Calculated properties

GGA-PBEsol gives ScSbO$_{4}$ (P2$_{1}$/c) a formation enthalpy of -2.44 eV atom⁻¹. HSE predicts that the (11-20) surface of Na2Li2CaBi2 (R-3m) (9.9 Å film) has an electron affinity of 2.92 eV.